We ran DFT (r2SCAN) on the (1 1 1) facet of ScCoGe$_3$ in Cmmm, no. 65 (no spin) and found that its surface formation energy is 1.20 J m⁻².

We ran DFT (r2SCAN) on the (0001) facet of ScInS$_2$ in P6$_3$/mmc, no. 194 and found that its surface formation energy is 0.07 J m⁻².

We ran DFT (r2SCAN) on the (100) surface of Y12Ni6Pb in Im-3 and found that its surface formation energy is 1.21 J m⁻².

We ran DFT (r2SCAN) on the (010) surface of Zr3Fe4Sn4 in Pnma and found that its surface formation energy is 1.47 J m⁻².